an antiparallel bilayer of SnS2 on GaSe sliding from AbbA BaC to AbbA CbA stacking, sites lettered from the bottom, anions in capitals, strained to a common lattice by rev-vdW-DF2 (remark: not checked against measurements; sensitive to the choice of valence shells) -> interlayer binding energy (in AbbA CbA stacking) 16.68 meV/Å², sliding barrier (out of AbbA CbA stacking) 19.19 meV per unit cell, sliding barrier per area (out of AbbA CbA stacking) 1.594 meV/Å², sliding barrier (out of AbbA BaC stacking) 14.83 meV per unit cell, peak interlayer shear stress (out of AbbA CbA stacking) 368 MPa
5-layer stack of GaSe in AbbA BccB AbbA BccB AbbA stacking, sites lettered from the bottom, anions in capitals by r²SCAN+rVV10 (remark: not checked against measurements) -> interlayer binding energy per interface 15.05 meV Å⁻², dipole potential step (upper vacuum relative to lower vacuum) 0.0 mV, out-of-plane 2D polarization (positive upward) 0.000 pC/m
4-layer stack of H-MoTe2 in AbA BcB CbC BcB stacking, sites lettered from the bottom, anions in capitals by LDA (remark: not checked against measurements; the LDA lacks long-range dispersion) -> interlayer binding energy per interface 14.92 meV Å⁻²
monolayer H-MoTe2 on a polar monolayer of α-In2Se3, 2×2 on √3×√3 cells, rotated by 30°, the polar layer strained to fit, the polar layer's dipole towards H-MoTe2, which lies on its fourfold side by r²SCAN+rVV10 (remark: not checked against measurements) -> interlayer E_bind 14.23 meV Å⁻², van der Waals gap (distance between facing atomic planes) 3.680 Å, electron transfer from the polar layer to H-MoTe2 -1.57 ×10¹² cm⁻²